compound & space group & system & functional & remark & result \\
\hline
thermal ALD of Ni2Si on Ni-terminated δ-Ni2Si(100) (axes b < a < c) from Ni(dmap)2, then Si3H8 & - & doses: 10 Pa for 2 s then 100 Pa for 10 s, with 5 s purges, dmap: 1-dimethylamino-2-propoxide & a mean-field microkinetic model on rev-vdW-DF2 (worse than guessing on published processes) & this model missed its lab check; growth from the precursor alone may be false; the model has no sink for the precursor's carbon, so any that stays limits growth; saturation is unsure, as dense layers rebuild the surface; no growth of Ni2Si, with solid SiO2 favoured; that may be false, as this functional puts deposition too far uphill & net Ni growth per cycle (300 °C) 0.00 atoms/nm²; net Si growth per cycle (300 °C) 0.00 atoms/nm² \\
densified vitreous SiO2 & - & reaction Si-O + H2 → Si-H + H-O of one molecule with one Si-O bond, one bond chosen for product stability, 1.65 Å long, coordination 4 O at the attacked Si and 2 Si at the leaving O, angle at that O 124° & r2SCAN+rVV10 & this method missed its lab check on reaction energies; the glass is a bond-switching model & free energy of reaction (each gas at 1 bar, 25 °C) 0.85 eV; free energy of reaction (each gas at 1 bar, 400 °C) 1.33 eV; free energy of reaction (each gas at 1 bar, 900 °C) 1.97 eV \\
IrAl & Pm-3m & silver diffusing by the vacancy mechanism, replacing iridium, with an iridium-site vacancy as its partner & PBEsol on r2SCAN geometries & the same calculation in r2SCAN missed its lab check; an upper bound & activation energy of diffusion at a fixed vacancy concentration 4.64 eV \\
pristine Ir(111) slab & - & band of the symmetric N-C stretch of CH3 bonded to N (one mode per cell) at the reacting site before the step SiMe3* → SiMe2* + Me* (earlier: SiMe3(NMe2) dissociates at its bond to NMe2), lateral cell size 1.0 nm² & GGA-PBEsol & - & mean length of the stretching bonds 1.464 Å \\
reaction Ru(Me-amd)2(CO)2* → Ru(Me-amd)(CO)2* + Me-amd* on Ru(0001) precovered with 10.1 H per nm² & - & 1.59 nm² cell, Me-amd: N,N'-dimethylacetamidinate & harmonic transition-state theory on r2SCAN+rVV10//rev-vdW-DF2 & the same calculation in rev-vdW-DF2 missed its lab check on clean surfaces' barriers; the search may have missed a lower arrangement of the layer; may be too fast, as any rise to the separated fragments isn't counted & log10 of the forward rate constant in s⁻¹ (200 °C) 9.4; log10 of the forward rate constant in s⁻¹ (300 °C) 10.2; log10 of the forward rate constant in s⁻¹ (400 °C) 10.8 \\
amorphous In-Ga oxide (In:Ga = 1:5) & - & O atom (bonded to 2 Ga; 3.91 Å from the defect) at an O vacancy holding one H (charge -1; as H on metal; the missing O was bonded to 1 In and 2 Ga; nearest metals Ga at 1.3 Å, Ga at 1.8 Å, In at 2.4 Å, Ga at 3.1 Å and Ga at 3.6 Å) & HSE06 on r2SCAN geometries & such values missed their lab check; a learned potential made the glass; the structure isn't a minimum in HSE06; it may ionize in a larger cell; metals trap two of the electrons, and in HSE06 such forms are almost never as stable as charge +1 & quadrupole coupling C_Q of ¹⁷O 5.45 MHz \\
F on O's site in amorphous In-Ga-Zn oxide (In:Ga:Zn = 2:1:2) & - & at an O site originally bonded to Zn at 1.93 Å, Zn at 1.93 Å, In at 2.16 Å, In at 2.22 Å & HSE06 & a learned potential made the glass; not checked against measurements; one site in one model & Fermi level, counted upwards from the conduction band minimum, at which the ion takes two electrons and parts into a neutral O vacancy and a distant ion (charge +1) 1.02 eV \\
clean TiN(100) slab & - & C atom (in C4H10AlO; bonded to H, O and 2 C) of the adsorbed product of the step AlMe2(OiPr) → AlMe(OiPr)* + Me*, adsorbed at an areal density of 0.86/nm² & r2SCAN on r2SCAN+rVV10 geometries & the program warned about the relaxation's electronic state; the product may have lower forms; the hole is probably overscreened in this small cell & Bader charge of C (with the core hole, counting its charge) -0.55 e; adsorbate's gain of Bader electrons with the core hole (which overstates the charge transfer) 0.49 \\
Si-H bond oxidation by H2O2 together with F⁻ in water, with the Si(SiH3)(OH)2-H cluster representing silicon & - & extra explicit H2O: 3, etchant: 1 M and preassociated, oxidation: multistep & ωB97M-V/SMD//B3LYP-D4 & this method missed its lab check; the change with temperature is unreliable; probably too high, as this functional overestimates saddles with a long O-O bond & Gibbs energy barrier at 80 °C (largest rise from the reactants or any minimum reached first) 112.4 kJ/mol; log10 of the Eyring rate per bond in s⁻¹ (80 °C, 1 mol/L of preassociated etchant) -3.8 \\
gallium antimonide & - & hydrogen at the antimony position, within the RTA at T = 300 K, neutral vacancy-interstitial-type complex with hydrogen off-center, concentration 1x10^20 cm^-3 & PBEsol (partly with r2SCAN force constants) + T-matrix and Boltzmann transport & the same calculation in r2SCAN missed its lab check; from a small supercell, whose images affect the defect strongly; the host's gap nearly or wholly closes in this functional; rough, as an atom is too loosely held to be harmonic & phonon frequency (below which 50% of the heat is carried) 0.74 THz; phonon mean free path (below which 50% of the heat is carried) 77 nm \\
non-crystalline In–Ga–Zn oxide with [In]:[Ga]:[Zn] = 3:2:1 & - & O atom (bonded to 2 In and 1 Ga; 2.88 Å from the defect) at an O vacancy holding one H (charge +1; as H on metal; the missing O was bonded to 2 In and 1 Ga; nearest metals Ga at 1.8 Å, In at 2.2 Å, In at 2.3 Å, In at 3.6 Å and Ga at 3.7 Å) & LAK on r2SCAN geometries & such values missed their lab check; a learned potential made the glass & quadrupole coupling C_Q of ¹⁷O 4.95 MHz \\
indium gallium zinc oxide & R3m & platinum at the gallium position, ordered model, q = -1, Pt relaxed off-site, without phonon–carrier scattering, n_def = 1×10²⁰ cm⁻³, isotropic average & HSE06 (partly with r2SCAN force constants) + T-matrix and Boltzmann transport & the same calculation in r2SCAN missed its lab check on dopants that give free carriers; the defect's scattering is probably a little low; the real, disordered material conducts heat much less well & lattice thermal conductivity at 300 K (free paths limited by boundaries to 20 nm) 4.65 W/(m K); lattice thermal conductivity at 300 K (free paths limited by boundaries to 100 nm) 7.43 W/(m K); lattice thermal conductivity at 300 K (free paths limited by boundaries to 1000 nm) 12.0 W/(m K) \\
β-gallium(III) oxide & C2/m & beryllium at the gallium position complexed with titanium at the gallium position, defect charge 0, Ga sites with CN = 4 (host Ga–O 1.84–1.87 Å) and CN = 6 (host Ga–O 1.94–2.08 Å) & r²SCAN & - & Bader charge of Ga (one atom 4.2 Å from the defect's centre) 2.00 e \\
anosovite-type tantalum(V) nitride & - & manganese at the tantalum position, Wyckoff position 8f, coordinated by 6 N at 2.09 Å on average, all Δμ = 0 & HSE06 & a lower state may be missing; a hybrid suits this metal reservoir poorly; not checked against measurements & formation energy with Fermi level in mid gap 4.07 eV; most stable charge with Fermi level in mid gap -1 e; formation energy with Fermi level at valence band top (charge -1) 5.20 eV; formation energy with Fermi level at valence band top (charge -2) 6.58 eV \\
aluminum nitride & - & chromium at the aluminum position, charge 0, spin 3/2, about Cs symmetry, nucleus: N with 3 Al at 1.89 Å and 1 Cr at 1.97 Å, 1.97 Å from the atom with the most spin & HSE06 & - & net p spin on the atom (in its PAW sphere) -0.014 electrons \\
reaction Al(Me-amd)Cl2* → Al(Me-amd)Cl* + Cl* on Al/Cu-terminated η2-CuAl(001) (axes b < c < a) & - & Me-amd: N,N'-dimethylacetamidinate & harmonic transition-state theory on rev-vdW-DF2 & this method missed its lab check on barriers & log10 of the forward rate constant in s⁻¹ (200 °C) 9.4; log10 of the forward rate constant in s⁻¹ (300 °C) 9.9; log10 of the forward rate constant in s⁻¹ (400 °C) 10.3; log10 of the backward rate constant in s⁻¹ (300 °C, per site at unit coverages) 5.5; log10 of the reaction probability per collision from the gas (300 °C) 0.0 \\